{"formula": "zinc-blende InSb", "sg": "F-43m, cubic", "case": "(110)-oriented surface, 14.1 Å film", "xc": "HSEsol", "electron affinity [eV]": 4.06, "experiment": "electron affinity 4.59 eV (single crystal, (110) face, photoelectric threshold minus gap)"}